Simulation summary

[B3LYP-D4/C-PCM with no outer waters] [Cu(NH₃)₂]⁺ dissolved in water, linearly coordinated, singlet spin state: Cu–NH3 bond length = 1.919 Å
[B3LYP-D4/C-PCM with no outer waters] [Cu(NH₃)(OH)(H₂O)₃]⁺ dissolved in water, square pyramidal, doublet: Cu–NH3 bond length = 2.019 Å, length of the Cu–O(H) bond = 1.899 Å, d_min(Cu–OH2) = 2.070 Å, longest Cu–O(H2O) bond = 2.352 Å